DFT results

C₁₉H₁₁Cl₂F₃N₄O [Cc, monoclinic] was studied in r2SCAN+rVV10, where its nitrogen 2p occupation number per atom equals 3.4, its occupied N 2p band center relative to the valence band maximum equals -4.74 eV, its chlorine 3p occupation number per atom equals 5.0, its occupied Cl 3p band center relative to the valence band maximum equals -3.14 eV, its fluorine 2p occupation number per atom equals 5.2 and its occupied F 2p band center relative to the valence band maximum equals -5.90 eV.

Hf₂CuGe [P2₁/m, monoclinic] was studied in DFT-r2SCAN, where its mean atomic volume equals 17.6 Å³/atom.

CaLa₃Pd₈ [R3m, rhombohedral] was studied in DFT-r2SCAN, where its Fermi-level density of states equals 0.45 per eV per atom.

Within DFT-r2SCAN, YMg₉Cu₂ [I4₁/amd, tetragonal] is found to have a ρλ along the worst axis of 29.7 ×10⁻¹⁶ Ω m².